Simulation summary

SiH<sub>3</sub>CH<sub>3</sub>* → SiH<sub>2</sub>CH<sub>3</sub>* + H* on Ni-precovered, Si-terminated NiSi<sub>2</sub>(111) (15.6 Ni/nm²) (1.15 nm² cell) was studied in RPBE//rev-vdW-DF2 (remark: the top lies below the separated reactants or products), where its activation energy (E<sub>a</sub>) relative to the adsorbed reactant state equals 0.08 eV, its activation energy of the reverse reaction from the separately adsorbed products equals -0.01 eV and its E<sub>TS</sub> − E(gas-phase reactant) equals -0.78 eV.

Within RPBE//rev-vdW-DF2, the reaction CH3NCH2* → CH3NCH* + H* on Al-terminated NiAl(100) is found to have an activation energy (E<sub>a</sub>) relative to the adsorbed reactant state of 0.61 eV and an E<sub>TS</sub> − E(gas-phase reactant) of -1.23 eV.

Within PBEsol on rescaled r2SCAN geometries, a freestanding [111]-oriented nanowire, 0.58 nm in diameter, of ScAl intermetallic in No. 221 (8 atoms per repeat, as Al4Sc4) (remark: this method missed its lab check on elements' work functions; partly reconstructed from the ideal cut) is found to have a work function of 3.13 eV.

a regular Si-O bond near the interface of amorphous HfO2 on amorphous SiO2 (1.3 Å into the amorphous SiO2 from interface 1, total charge 0, reaction: among the atoms of Si-O + NH3, a step that breaks Hf-O, Hf-O, Si-O, Si-N and N-H and forms Si-N and O-H) was studied in HSE06 (remark: one path at one site in one model; may include a change elsewhere in the stack; not checked against measurements), where its E<sub>IS</sub> − E(site⁰) − E(NH<sub>3</sub>, gas) equals 0.41 eV and its ΔE<sub>FS</sub> vs. neutral site + NH<sub>3</sub>(g) equals 0.82 eV.

Within collision-limit rate theory on CCSD(T)//ωB97X-D3(BJ), the gas-phase formation of TiH<sub>3</sub>I and AlH<sub>2</sub>I from TiH<sub>2</sub>I<sub>2</sub> and AlH<sub>3</sub> via ligand exchange (remark: not checked against measurements; no saddle was found, and the real rate may be far lower; the pair may be trapped as a complex) is found to have a log10 of an upper bound on the high-pressure-limit rate coefficient in cm³ molecule⁻¹ s⁻¹ at 100 °C of -17.1, a log10 of an upper bound on the high-pressure-limit rate coefficient in cm³ molecule⁻¹ s⁻¹ at 200 °C of -15.3, a log10 of an upper bound on the high-pressure-limit rate coefficient in cm³ molecule⁻¹ s⁻¹ at 300 °C of -14.1 and a log10 of an upper bound on the high-pressure-limit rate coefficient in cm³ molecule⁻¹ s⁻¹ at 400 °C of -13.2.

The Al-vacancy pair (Al<sub>Si</sub>–V<sub>N</sub>) in β-trisilicon tetranitride (on the N site with 3 Si neighbours at a mean 1.73 Å, net spin 1 μB at charge +1 and 0 μB at charge 0) was studied in r2SCAN (remark: one charge is never the lowest (negative U); one charge would lose its carrier to a band; this method missed its lab check), where its (+1/0) CTL above the VBM equals -0.06 eV and its (+1/0) CTL below the CBM equals 5.04 eV.

The band of the symmetric Si-C stretch of CH3 bonded to Si (mixed with the Al-O stretch of O bonded to three Al and Si; one mode per cell) at the reacting site after the step SiMe3Cl → SiMe3* + Cl* on bare α-Al2O3(0001) (1.4 nm² cell) was studied in PBEsol (remark: such values missed their lab check in r2SCAN+rVV10; other bonds also changed, which the equation doesn't show; the product may have lower forms; less sure, as it couples to atoms that were held), where its harmonic frequency equals 617 cm^-1.

Within r2SCAN, a Be substitutional on Ga (Be<sub>Ga</sub>) in cubic gallium monophosphide is found to have a Bader charge of the Be atom in charge state -1 of 1.61 e.

polar o-phase ZrO<sub>2</sub> (Pca2_1) doped with Ca on 3.12% of cation sites, with 1.56% of the O sites vacant for charge compensation and a further 3.12% vacant uncompensated (stress-free, one quasi-random Zr31CaO61 cell, uniform polarization reversal with the polar and spacer layers swapping roles) was studied in HSE06 on r2SCAN+rVV10 geometries (remark: an electronic state is unsure), where its calculated energy band gap (at the transition state) equals 1.9 eV.

the first transition state in the aqueous cleavage of the In-As bond of In(OH)2(H2O)-AsH2 (a cluster model of InAs) by H2SO4 (3 further explicit waters, etchant at 1 mol/L, its parts already together, a path on which the metal first binds the new group; at this point: In-O forms) was studied in B3LYP-D4/C-PCM (remark: the vibrations don't confirm a saddle), where its imaginary frequency magnitude equals 13 cm^-1 and its length of the partially formed In-O bond equals 2.588 Å.

A surface Hf atom (bonded to 5 O and N, and to O of the adsorbate; 1.2 Å below the adsorbate-free surface's top heavy atom; one of 2 alike) beside reacted HCOOH (split into CHO2 (on Hf) and H (on N)) on aminated monoclinic HfO2(001), with 3.8 bridging NH2 and 3.8 bridging OH per nm² (coverage 0.95 per nm²) was studied in r2SCAN+rVV10 (remark: the surface is metastable, as it has a lower form; other products may be lower), where its smallest bonded Hf–O distance equals 2.01 Å, its longest Hf-O bond distance equals 2.22 Å, its interatomic distance between bonded Hf and N atoms equals 2.22 Å and its substrate–adsorbate bond distance d(Hf–O) equals 2.35 Å.

Within collision-limit rate theory on CCSD(T)//ωB97X-D3(BJ), the gas-phase proton-transfer reaction AlH<sub>2</sub>Cl + H<sub>2</sub> → AlH<sub>3</sub> + HCl (remark: the same calculation in ωB97M-V missed its lab check on rates; no saddle was found, and the real rate may be far lower) is found to have a log10 of an upper bound on the high-pressure-limit rate coefficient in cm³ molecule⁻¹ s⁻¹ at 100 °C of -30.0, a log10 of an upper bound on the high-pressure-limit rate coefficient in cm³ molecule⁻¹ s⁻¹ at 200 °C of -25.5, a log10 of an upper bound on the high-pressure-limit rate coefficient in cm³ molecule⁻¹ s⁻¹ at 300 °C of -22.5 and a log10 of an upper bound on the high-pressure-limit rate coefficient in cm³ molecule⁻¹ s⁻¹ at 400 °C of -20.5.